DFT results

- TaCrSi [Pnma, no. 62]: DFT (r2SCAN) shortest Cr–Si bond length 2.42 Å, shortest Ta–Si bond length 2.61 Å
- In2Ga4Sn [Cmmm]: DFT (r2SCAN) shortest Ga–Ga distance 2.84 Å, shortest In–Ga bond length 3.09 Å, shortest Sn–Sn distance 3.12 Å
- MgNiAs [R-3m, no. 166]: DFT (r2SCAN) shortest Ni–As bond length 2.41 Å, shortest Mg–Ni bond length 2.63 Å, shortest Mg–As bond length 2.64 Å
- Rb4Cd3F10 [I4/mmm, no. 139]: DFT (r2SCAN) shortest Cd–F bond length 2.20 Å, shortest Rb–F bond length 2.73 Å
- La3PdZn2 [P4/mmm]: DFT (r2SCAN) shortest La–Pd bond length 3.19 Å, shortest La–Zn bond length 3.22 Å
- GaGeAt [Cmcm, no. 63]: r2SCAN+rVV10 shortest Ga–Ge bond length 2.44 Å, shortest Ga–At bond length 2.81 Å
- Cs4Sb2S5 [Cm, no. 8]: r2SCAN+rVV10 shortest Sb–S bond length 2.39 Å, shortest Cs–S bond length 3.38 Å
- Co2NiRhAl4 [R-3m]: DFT (r2SCAN) shortest Co–Al bond length 2.46 Å, shortest Ni–Al bond length 2.48 Å, shortest Rh–Al bond length 2.52 Å
- C4H10BN3 [P21/c, no. 14]: r2SCAN+rVV10 shortest C–H bond length 1.08 Å, shortest H–B bond length 1.21 Å, shortest C–N bond length 1.30 Å
- AcCuS2 [P21/c]: DFT (r2SCAN) shortest Cu–S bond length 2.26 Å, shortest Ac–S bond length 3.01 Å
- V2MoF8 [C2/m, no. 12]: r2SCAN+U shortest V–F bond length 1.93 Å, shortest Mo–F bond length 2.06 Å
- K2Eu(CO3)2 [R-3m, no. 166]: DFT (r2SCAN) shortest C–O bond length 1.29 Å, shortest Eu–O bond length 2.46 Å, shortest K–O bond length 2.87 Å
- Hf3Fe2Au [P4/mmm, no. 123]: DFT (r2SCAN) shortest Hf–Fe bond length 2.70 Å, shortest Hf–Au bond length 2.96 Å
- SnSe [P21/m, no. 11]: r2SCAN+rVV10 shortest Sn–Se bond length 2.75 Å
- Rb2BaO2 [P21/c, no. 14]: r2SCAN+rVV10 shortest Ba–O bond length 2.49 Å, shortest Rb–O bond length 2.76 Å
- Ti3In5 [P21/m]: DFT (r2SCAN) shortest Ti–In bond length 2.85 Å, shortest In–In distance 2.91 Å
- Mg8Au2In [Imm2, no. 44]: DFT (r2SCAN) shortest Mg–Au bond length 2.74 Å, shortest Mg–In bond length 2.90 Å
- Li3MoO4 [Pmmn, no. 59]: r2SCAN+U shortest Mo–O bond length 1.81 Å, shortest Li–O bond length 1.97 Å
- Tl4ScPu3S8 [R-3m, no. 166]: r2SCAN+rVV10 shortest Sc–S bond length 2.64 Å, shortest Pu–S bond length 2.77 Å, shortest Tl–S bond length 3.19 Å
- Sc9C2Bi3 [P-3m1, no. 164]: DFT (r2SCAN) shortest Sc–C bond length 2.27 Å, shortest Sc–Bi bond length 3.21 Å
- C6H14Cl2FeNO5 [P-1, no. 2]: r2SCAN+rVV10 shortest H–O bond length 0.97 Å, shortest N–H bond length 1.05 Å, shortest H–C bond length 1.09 Å, shortest C–O bond length 1.25 Å, shortest Fe–O bond length 2.04 Å, shortest Fe–Cl bond length 2.24 Å
- Li2PdIn [F-43m]: DFT (r2SCAN) shortest Li–In bond length 2.75 Å, shortest Li–Li distance 2.75 Å, shortest Li–Pd bond length 2.75 Å
- La2Pt3AlSn4 [P-4m2, no. 115]: DFT (r2SCAN) shortest Pt–Sn bond length 2.62 Å, shortest Al–Sn bond length 2.74 Å, shortest La–Sn bond length 3.42 Å
- TlLa2FeO6 [P21/c, no. 14]: r2SCAN+U shortest Fe–O bond length 2.02 Å, shortest Tl–O bond length 2.26 Å, shortest La–O bond length 2.38 Å